We ran r2SCAN meta-GGA on EuAuP in P63/mmc and found that its C11 is 163 GPa, its C12 is 63.8 GPa, its C13 is 43.5 GPa, its C33 is 97.2 GPa and its C44 is 36.7 GPa. We ran r2SCAN meta-GGA on Y2NiAg3 in Pmm2 (remark: elastically unstable) and found that its C44 is -12.0 GPa, its C55 is 15.2 GPa and its C66 is 22.9 GPa.